HSE06 run on Hf4RhIn (space group P4/mmm), -2.4% biaxial strain in the (001) plane finished: calculated band gap = 0.00 eV
HISS run on ZnHg₃Te₄ (space group Pm) finished: volume = 33.0 Å³/atom
r2SCAN+SOC run on PtPdNa₄H₄ (space group Cmmm) finished: density of states within about 0.2 eV of the Fermi level = 0.053 states/eV per atom
HSE06 run on Cu₂AgMg₃ (space group P4/mmm) finished: density of states within about 0.2 eV of the Fermi level = 0.287 states/eV per atom
PBEsol run on InCoSi (space group P2₁/m) finished: lowest optical phonon at the zone centre (negative if imaginary) = 107.8 cm⁻¹
HISS+SOC run on Ir₂GeSb (space group Pmc2₁) finished: calculated band gap = 0.00 eV
HISS run on AuRhTi (space group C2/c) finished: density of states within about 0.2 eV of the Fermi level = 0.208 states/eV per atom, shear modulus (Hill average) = 45.46 GPa, Young's modulus (Hill average) = 127.1 GPa, Poisson's ratio (Hill average) = 0.398, longitudinal speed of sound in a polycrystal = 4.613 km/s, transverse speed of sound in a polycrystal = 1.902 km/s
HSE06 run on In₂Zn₂PtPdTi₂ (space group P-4m2) finished: lowest optical phonon at the zone centre (negative if imaginary) = -27.41 cm⁻¹
MACE-MPA-0 (machine-learned potential) run on CdIn4P4Se (space group R3m) (remark: without LO-TO splitting) finished: top optical phonon = 319 cm-1
PET-OMat-S+D3(BJ) (machine-learned potential) run on BiMg₄PN₆ (space group Cm) finished: shear modulus (Hill average) = 66.87 GPa, Young's modulus (Hill average) = 170.2 GPa, Poisson's ratio (Hill average) = 0.272, longitudinal speed of sound in a polycrystal = 6.802 km/s, transverse speed of sound in a polycrystal = 3.804 km/s, elastic Debye temperature = 541.6 K
r2SCAN run on V5Cu (space group Cmmm) finished: volume = 13.0 Å³/atom
BEEF-vdW run on Au₂IrMg₃ (space group P4/mmm) finished: volume = 17.4 Å³/atom
PBEsol run on Ba3HfSn2O9 (space group P-3m1) finished: mean electron mass = 0.30 m_e
r2SCAN run on rutile GeO2 (space group P42/mnm), -0.75% biaxial strain in the (110) plane finished: lattice constant a = 4.400 Å, lattice constant c = 2.849 Å, density = 6.302 g/cm³, mean distance to the nearest neighbour = 1.868 Å, shortest distance from Ge to its first shell of neighbours = 1.864 Å, longest distance from Ge to its first shell of neighbours = 1.912 Å; vs experiment: unstrained GeO2 (C4 (rutile) type, P42/mnm): a = 4.4, c = 2.87 Å; unstrained GeO2 (tetragonal, P42/mnm): density 6.239 g/cm³ (298 K)
r2SCAN run on FeLu₂KO₆ (space group R-3) finished: net moment = 0.30 μB/atom
r2SCAN+rVV10 run on NiBa₂Si₃ (space group Pmm2) finished: energy of formation = -0.49 eV/atom